Calculated properties

- MgAl2Se2S2 in P-4, 2 + 2 superlattice: HSE06+BSE RI at 589 nm (incl. excitons) 2.432